Q: What does PBE+D3(BJ) give for hexagonal HgS (mercuric sulfide) (P6_3/mmc)?
A: The formation enthalpy is 0.0 eV/atom.
In the lab, HgS (α (cinnabar), P3121) shows a formation enthalpy of -58.2 kJ/mol (298 K).

Q: What does SevenNet-l3i5 (machine-learned potential) give for orthorhombic AuCoSn8 (C222)?
A: The formation enthalpy is -0.1 eV/atom.

Q: What does revTPSS give for trigonal S7SeTaW3 (P3m1) (remark: doubtful: it includes the strain energy of another functional's geometry)?
A: The formation enthalpy is -0.8 eV/atom.

Task: estimate the PET-OMat-S (machine-learned potential) result for hexagonal BaS3Ta (P6_3/mmc).
Answer: formation enthalpy -1.5 eV/atom

Task: estimate the MACE-MPA-0 (machine-learned potential) result for monoclinic LaAlO3 (LAO) (Cm).
Answer: formation enthalpy -3.2 eV/atom
As measured, LaAlO3 (perovskite, R-3c) has a formation enthalpy of -3.7345 eV/atom (298 K).

Task: estimate the RPBE result for orthorhombic ordered Sc0.5In0.5N (Pmmn).
Answer: formation enthalpy -0.6 eV/atom

Task: estimate the PW91 result for monoclinic O5TaV (Pm).
Answer: formation enthalpy -2.6 eV/atom

Q: What does MACE-MPA-0 (machine-learned potential) give for SnGeBi4Te8 (C2/m)?
A: The formation enthalpy is -0.1 eV/atom.

Task: estimate the DFT (r2SCAN) result for rhombohedral Na2O3S3V2 (R3m).
Answer: formation enthalpy -1.5 eV/atom

Q: What does r2SCAN+rVV10 give for Al4B4N7As (Pm)?
A: The formation enthalpy is -0.9 eV/atom.

Task: estimate the DFT (PBEsol) result for cubic O12Sb4Si3 (I-43d).
Answer: formation enthalpy -2.0 eV/atom

Task: estimate the DFT (PBE) result for B2 CoFe.
Answer: formation enthalpy -0.1 eV/atom

Q: What does PET-OMat-S (machine-learned potential) give for rhombohedral NiW (R-3m)?
A: The formation enthalpy is 0.2 eV/atom.

Task: estimate the rSCAN result for rhombohedral CHfNTi (R3m) (remark: doubtful: it includes the strain energy of another functional's geometry).
Answer: formation enthalpy -1.6 eV/atom

Q: What does PET-OMAD-S+D3(BJ) (machine-learned potential) give for rhombohedral Al4As6Ga3N (R3m)?
A: The formation enthalpy is -0.3 eV/atom.

Q: What does DFT (r2SCAN) give for orthorhombic CHf2Si (Pmmn)?
A: The formation enthalpy is -0.7 eV/atom.